Computed values

At the r2SCAN+rVV10 level, the previously adsorbate-free (100) face of MgO loaded with 8.5 HBr per square nanometer (surface unit cell of 1.41 nm²) (remark: a rebuilt layer, which a real surface needn't reach; from a provisional projection) shows an initial-state average ICOHP of the back bonds to Mg left unbroken, for surface O that gains 1 added H neighbors of -1.46 eV and an ICOHP_avg,after of retained O–Mg back bonds for surface O coordinated by 1 added H of -1.20 eV.